Calculated properties

optB88-vdW run on In₂AlNSb₂ (#156) finished: density of states within about 0.2 eV of the Fermi level = 0.210 states/eV per atom
r²SCAN run on ZrCuSiP (#129), (100) face, d_slab = 3.6 Å finished: density of states within about 0.2 eV of the Fermi level = 0.352 states/eV per atom
GGA-PBEsol run on Cu3Sn, (0001) film, about 8 Å thick, with Rh for the outermost Sn (remark: doubtful) finished: density of states within about 0.2 eV of the Fermi level = 0.338 states/eV per atom
GGA-PBE run on Nb₂GeSe (#44), (100) face, d_slab = 6.9 Å finished: density of states within about 0.2 eV of the Fermi level = 0.879 states/eV per atom
GGA-PBEsol run on VTaC₂ (#123), (110) face, d_slab = 4.3 Å finished: density of states within about 0.2 eV of the Fermi level = 0.485 states/eV per atom
PW91 run on Pt₂Si₃ (#194) finished: density of states within about 0.2 eV of the Fermi level = 0.292 states/eV per atom
GGA-PBE run on MoNi (P4/mmm), (101) surface, 8.6 Å film finished: density of states within about 0.2 eV of the Fermi level = 0.998 states/eV per atom
GGA-PBEsol run on CoNiSi₄, (11-20) thin film, ~9 Å thick ({110} of the parent cubic lattice), outermost Co replaced by Pt finished: density of states within about 0.2 eV of the Fermi level = 0.278 states/eV per atom
GGA-PBE run on Hf₆C₅ (#12), (110) face, d_slab = 9.4 Å finished: density of states within about 0.2 eV of the Fermi level = 0.440 states/eV per atom
DFT-LDA run on ZrTe2 (P-3m1), sheet, 4 layers finished: density of states within about 0.2 eV of the Fermi level = 0.342 states/eV per atom
DFT-LDA run on Ge₂Si (#139), atomically thin sheet, N = 3 layers (remark: doubtful) finished: density of states within about 0.2 eV of the Fermi level = 0.382 states/eV per atom
GGA-PBE run on Si₂C (#227), (001) face, d_slab = 4.0 Å (remark: doubtful) finished: density of states within about 0.2 eV of the Fermi level = 0.322 states/eV per atom
r²SCAN run on ordered Ga₀.₅Al₀.₅Sb (#8), (010) face, d_slab = 11.2 Å finished: density of states within about 0.2 eV of the Fermi level = 0.266 states/eV per atom
GGA-PBEsol run on AgAu (#123) (remark: doubtful) finished: density of states within about 0.2 eV of the Fermi level = 0.233 states/eV per atom
r2SCAN+rVV10 run on TaSnS₂ (#194), (11-20) face, d_slab = 6.6 Å finished: density of states within about 0.2 eV of the Fermi level = 0.258 states/eV per atom
PBE+rVV10L run on Ga-I finished: density of states within about 0.2 eV of the Fermi level = 0.219 states/eV per atom
revPBE run on CoWP (Pnma), (001) surface, 10.0 Å film finished: density of states within about 0.2 eV of the Fermi level = 0.640 states/eV per atom
r²SCAN run on TiSiGe (P2/c), (001) surface, 12.0 Å film finished: density of states within about 0.2 eV of the Fermi level = 0.533 states/eV per atom
PBE+SOC run on rock-salt LaTe (Fm-3m), (001) surface, 16.2 Å film finished: density of states within about 0.2 eV of the Fermi level = 0.664 states/eV per atom
GGA-PBE run on beta-MnB finished: density of states within about 0.2 eV of the Fermi level = 0.539 states/eV per atom, spin polarisation near the Fermi level = 28.51 %, largest spin moment on one atom = 1.871 μB
r²SCAN run on W₂MoSi₆ (#69), (010) face, d_slab = 15.7 Å finished: density of states within about 0.2 eV of the Fermi level = 0.250 states/eV per atom
GGA-PBE run on hcp Rh (P63/mmc) finished: density of states within about 0.2 eV of the Fermi level = 1.742 states/eV per atom
r²SCAN run on Ta₂VC₃ (#71), (010) face, d_slab = 10.9 Å finished: density of states within about 0.2 eV of the Fermi level = 0.437 states/eV per atom
GGA-PBE run on TiHfCN (#123), (110) face, d_slab = 11.1 Å finished: density of states within about 0.2 eV of the Fermi level = 0.249 states/eV per atom
GGA-PBEsol run on NiCu (#187), (11-20) face, d_slab = 6.2 Å finished: density of states within about 0.2 eV of the Fermi level = 1.170 states/eV per atom, spin polarisation near the Fermi level = -57.72 %, largest spin moment on one atom = 0.543 μB
GGA-PBE run on rhombohedral Bi, (11-20) face, d_slab = 13.7 Å finished: density of states within about 0.2 eV of the Fermi level = 0.284 states/eV per atom
PBE+D3(BJ) run on Ti5AlI2 (I4/mmm), sheet, 2 layers finished: density of states within about 0.2 eV of the Fermi level = 1.015 states/eV per atom
GGA-PBE run on C54-TiSi₂, (010) face, d_slab = 4.1 Å finished: density of states within about 0.2 eV of the Fermi level = 0.753 states/eV per atom
r²SCAN run on Hf2TiC3 (Immm), (010) surface, 9.0 Å film finished: density of states within about 0.2 eV of the Fermi level = 0.142 states/eV per atom
r²SCAN run on TiPtSiGe (#26), (010) face, d_slab = 13.1 Å finished: density of states within about 0.2 eV of the Fermi level = 0.617 states/eV per atom
DFT-LDA run on MgMnGe, (001) thin film, thickness ~13 Å, Cd replacing the outermost Mg atoms (remark: doubtful) finished: density of states within about 0.2 eV of the Fermi level = 0.534 states/eV per atom, spin polarisation near the Fermi level = -32.39 %
GGA-PBE run on TaNbSi (P3m1), (11-20) surface, 5.0 Å film finished: density of states within about 0.2 eV of the Fermi level = 0.884 states/eV per atom